Simulation summary

DFT-r2SCAN predicts that Au2P3 (C2/m) has a plasmonic FOM (−Re ε/Im ε) at 633 nm of 0.00, a R at 633 nm of 44 %, a visible light transmittance of a film 10 nm thick of 27 %, a reflectance difference between polarizations at 633 nm of 13 points and a redness minus yellowness (a* − b*) of 0.00. r2SCAN+rVV10 gives MgRu6P4 (P-6m2) a plasmonic FOM (−Re ε/Im ε) at 633 nm of 0.00 and a R at 633 nm of 53 %. DFT-r2SCAN gives E-phase TiNiSi a plasmonic FOM (−Re ε/Im ε) at 633 nm of 0.00, a R at 633 nm of 55 %, a visible light transmittance of a film 10 nm thick of 21 %, a reflectance difference between polarizations at 633 nm of 14 points and a redness minus yellowness (a* − b*) of -3. DFT-r2SCAN gives NbP2 (niobium diphosphide) (C2/m) a plasmonic FOM (−Re ε/Im ε) at 633 nm of 0.00, a R at 633 nm of 48 %, a visible light transmittance of a film 10 nm thick of 22 %, a reflectance difference between polarizations at 633 nm of 2 points, a mean interband contribution to Im ε between 800 and 2500 nm of 14.0 and an average 700–1350 nm optical absorption per particle volume for a small spherical nanoparticle in water of 2.6 μm² per μm³. DFT-r2SCAN gives BaMgSn (P4/nmm) a plasmonic FOM (−Re ε/Im ε) at 633 nm of 0.00, a R at 633 nm of 52 %, a visible light transmittance of a film 10 nm thick of 21 %, a reflectance difference between polarizations at 633 nm of 1 points, a mean interband contribution to Im ε between 800 and 2500 nm of 5.4 and an average 700–1350 nm optical absorption per particle volume for a small spherical nanoparticle in water of 1.9 μm² per μm³. r2SCAN+rVV10 gives Tl2NiSe2 (Pbam) a plasmonic FOM (−Re ε/Im ε) at 633 nm of 0.00 and a R at 633 nm of 41 %. DFT-r2SCAN gives Ta4N5 (I4/m) a plasmonic FOM (−Re ε/Im ε) at 633 nm of 0.05, a R at 633 nm of 68 % and a visible light transmittance of a film 10 nm thick of 20 %.